Simulation summary

With HISS, we obtain for O on N's site next to interstitial H in beta-Si3N4 (P63/m) (on the N site with 3 Si neighbours at a mean 1.73 Å, net spin 1 μB at charge -1 and 0 μB at charge -2, in a metastable form at charge -2) (remark: one charge is never the lowest (negative U); the pair isn't bound at some charges) a mass-weighted atomic displacement between the relaxed -1 and -2 charge states of 2.60 amu^½ Å and a maximum displacement of any atom between the q = -1 and q = -2 geometries of 0.28 angstrom.
With HISS, we obtain for a tungsten substitutional on gallium in gallium arsenide (GaAs) (net spin 2 μB at charge +1 and 1 μB at charge 0) (remark: the spin is unsure) a mass-weighted atomic displacement between the relaxed +1 and 0 charge states of 1.08 amu^½ Å and a maximum displacement of any atom between the q = +1 and q = 0 geometries of 0.04 angstrom.
Calculations on a silicon interstitial in silicon (Si) (net spin 1 μB at charge +1 and 0 μB at charge 0, in a metastable form at charge 0) with DD-r2SCAN (remark: one charge is never the lowest (negative U)) yield a mass-weighted atomic displacement between the relaxed +1 and 0 charge states of 3.83 amu^½ Å and a maximum displacement of any atom between the q = +1 and q = 0 geometries of 0.67 angstrom.
Calculations on a pair made of an arsenic substitutional on silicon and a vanadium substitutional on silicon in 4H-silicon carbide (on the hexagonal site of Si and the quasi-cubic site of Si, net spin 1 μB at charge +1 and 2 μB at charge 0) with HSE yield a mass-weighted atomic displacement between the relaxed +1 and 0 charge states of 0.65 amu^½ Å and a maximum displacement of any atom between the q = +1 and q = 0 geometries of 0.07 angstrom.